Computed values

| Compound | Space group | Case | Functional | Remark | Result |
|---|---|---|---|---|---|
| GaP (gallium phosphide) | - | Br at the P position | r²SCAN with HSE06 band edges | - | zero phonon line (hole capture at charge +1) 1.55 eV; relaxation energy (hole capture at charge +1) 0.10 eV; emission width at 300 K (hole capture at charge +1) 0.17 eV |
| ZnO (zinc oxide) | - | S–vacancy defect pair (S_O–V_O), charge 0, Cs symmetry, local vibrational mode: the 2nd highest of 3, in a phonon gap | r2SCAN | its lab check passed, but had no case like this | harmonic wavenumber 346 cm-1; harmonic wavenumber (³⁴S in place of ³²S at the defect's S) 339 cm-1 |
| (101) surface of α-cristobalite SiO2 with 4.9 Q³ silanols per nm² | - | reaction Zn-O-H* + ZrCl4 → Zn-O-ZrCl3* + HCl (next cycle's ligand exchange; following O-H* + ZnMe2 → O-ZnMe* + CH4 and then O-ZnMe* + H2O → O-Zn(OH)* + CH4; the grafted Zn is bonded to one O and one OH of the surface), 1.63 nm² cell | r²SCAN+rVV10 | charges from the smooth valence density | Bader charge of the reacting O atom at the transition state -1.19 e; Bader charge of the reacting H atom at the transition state 0.47 e; Bader charge of the reacting Zr atom at the transition state 2.42 e; Bader charge of the reacting Cl atom at the transition state -0.51 e |
| near-interface Si-O bond (regular, non-defective) in the SiO2/Si0.5Ge0.5(001) stack, Si0.5Ge0.5 strained to Si | - | 0.8 Å into the amorphous SiO2 from interface 1, total charge 0, reaction: Si-O + HF → Si-F + H-O | HISS | one path at one site in one model; an end point may not be fully relaxed; not checked against measurements | forward barrier 1.76 eV; reverse barrier 0.41 eV; reaction energy (final less initial state) 1.36 eV |
| restructured bare β-Si3N4(0001) surface | - | one impact of a neutral 15 eV Ar atom, incident along the normal, aimed at a point 0.1 Å from the highest atom, which is N, on a line that passes 0.10 Å from N at the top and 1.47 Å from Si 0.6 Å below the top, slab at 0 K, depths below the host's highest atom, negative above it | r²SCAN molecular dynamics | one trajectory, not a mean | kinetic energy of the projectile (at 111.8 fs) 3.30 eV; kinetic energy of the projectile (at 125.8 fs) 4.13 eV; kinetic energy of the projectile (at 139.8 fs) 4.46 eV; kinetic energy of the projectile (at 153.8 fs) 4.52 eV |
| Ru(Me-amd)(CO)2 adsorbed on Al/Ru-terminated RuAl(110) | - | Me-amd: N,N'-dimethylacetamidinate | RPBE//rev-vdW-DF2 | the same calculation in rev-vdW-DF2 missed its lab check | formation energy (against Ru(s), CH4(g), NH3(g), H2O(g) and H2(g)) 8.41 eV |
| HfZrO4 (HZO) | No. 7 | C–Y defect pair (C_O–Y_Hf), polar orthorhombic phase, Hf and Zr in alternate (001) planes, charge +1, on the O site with 2 Zr at 2.04 to 2.16 Å and 1 Hf at 2.13 Å | r2SCAN | such values missed their lab check | initial-state O 1s binding-energy shift from the perfect crystal (one atom 2.9 Å from the defect's centre) -0.22 eV; initial-state O 1s binding-energy shift from the perfect crystal (one atom 3.0 Å from the defect's centre) 0.19 eV; initial-state O 1s binding-energy shift from the perfect crystal (one atom 3.3 Å from the defect's centre, the lower in value of 2 sorts there) 0.15 eV; initial-state O 1s binding-energy shift from the perfect crystal (one atom 3.3 Å from the defect's centre, the higher in value of 2 sorts there) 0.37 eV; initial-state O 1s binding-energy shift from the perfect crystal (one atom 3.6 Å from the defect's centre) -0.16 eV; initial-state O 1s binding-energy shift from the perfect crystal (one atom 3.9 Å from the defect's centre) 0.07 eV |
| C-type yttrium oxide | - | N–vacancy defect pair (N_O–V_Y), charge +2, on the Y site with 6 O at 2.25 to 2.33 Å, atom: O with 1 N at 1.27 Å and 3 Y at 2.53 to 2.83 Å, 1.3 Å from the defect | r²SCAN ΔSCF | such values missed their lab check | initial-state part of the O 1s shift (relative to the perfect crystal) 4.61 eV |
| GaAs (gallium arsenide) | - | interstitial Ti, charge +2, spin 1, about C3v symmetry, nucleus: Ti with 4 Ga at 2.66 to 2.71 Å and 6 As at 2.79 to 2.87 Å, part of the defect and with the most spin | PBEsol on HSE06 geometries | not checked against measurements | quadrupole coupling eQVzz/h of ⁴⁷Ti 22.3 MHz |
| InGaZnO4 (amorphous, low density, 4.75 g/cm³) | - | metal with a share of the trapped electrons at an O vacancy (charge 0) | HSE06 on r²SCAN geometries | such values missed their lab check; a learned potential made the glass; some sites aren't minima in HSE06; some sites include a lasting rearrangement of the glass | size of the quadrupole coupling C_Q of ⁷¹Ga (mean over 18 sites where that is Ga) 18.9 MHz; size of the quadrupole coupling C_Q of ⁷¹Ga (lowest of 18 sites where that is Ga) 10.3 MHz; size of the quadrupole coupling C_Q of ⁷¹Ga (highest of 18 sites where that is Ga) 28.7 MHz; scatter (1σ) of the size of the quadrupole coupling C_Q of ⁷¹Ga (over 18 sites where that is Ga) 6.5 MHz |
| hydroxylated MgO(111), with 13.1 bridging OH per nm², after replacing 1.1 OH per nm² by F | - | reaction OH(surface) + HF(g) → F(surface) + H2O(g), 0.92 nm² cell | RPBE//r²SCAN+rVV10 | not checked against measurements | mean reaction energy (from zero up to this coverage) -1.04 eV |
| Si-Ge bond breaking by H2O in the water-solvated SiH2(GeH3)-GeH3 cluster model of SiGe | - | 2 further explicit waters, in pure water, direct path with no adduct | ωB97M-V/SMD//B3LYP-D4 | this method missed its lab check | Gibbs energy of the reactant complex relative to the separated reactants (25 °C) 19.4 kJ/mol; Gibbs energy of the intermediate relative to the separated reactants (with the bond broken and a new group on the center, 25 °C) 108.4 kJ/mol; Gibbs energy of the product complex relative to the separated reactants (25 °C) -31.6 kJ/mol |
| a free-standing (001) film of 2 cation layers cut from polar orthorhombic (Pca21) ZrO2 | - | polar axis c, 1×2 cell, with 1 × (O²⁻ added on the positive face and O²⁻ taken off on the negative face) per 53 Å² cell, faces named by its polarization as cut | r²SCAN+rVV10 | not checked against measurements; the film left that phase as it relaxed, and what it became depends on the search | mean bond length of O bound to 4 cations (at the polarization's positive face) 2.22 Å; mean Bader charge of O bound to 4 cations (at the polarization's positive face) -1.38 e |
| amorphous In-Ga-Zn oxide (In:Ga:Zn = 3:1:1) | - | In atom (bonded to 6 O; 3.80 Å from the defect) at interstitial H (charge -1; as a hydroxyl; nearest metals Zn at 2.5 Å, Ga at 2.7 Å, In at 2.7 Å, Zn at 2.7 Å and In at 2.9 Å) | LAK on r²SCAN geometries | such values missed their lab check, which had only other elements; a learned potential made the glass; it may ionize in a larger cell; metals trap two of the electrons, and in HSE06 such forms are almost never as stable as charge +1 | quadrupole coupling C_Q of ¹¹⁵In -296 MHz |
| IrCl3(ads) → IrCl2(ads) + Cl(ads) on Ir(111) at a C2H5 precoverage of 4.8 nm⁻² | - | 1.03 nm² cell | rev-vdW-DF2 | this method missed its lab check on clean surfaces' barriers; the layer rearranges into a higher form than its reference, and a lower one may exist | activation barrier from the adsorbed reactant 0.35 eV; energy of the transition state relative to the gas-phase reactant -3.32 eV; energy of the transition state less that on the clean surface, both relative to the gas 1.01 eV |
| boundary diffusion of Ti in hcp Ru along the (11-22)[1-100] symmetric tilt boundary | - | - | PBEsol | the same calculation in r2SCAN missed its lab check | migration barrier of the pair of substitutional Ti and a vacancy on Ru sites (along [1-100]) 2.11 eV; migration barrier of the pair of substitutional Ti and a vacancy on Ru sites (along [11-2-3]) 1.49 eV |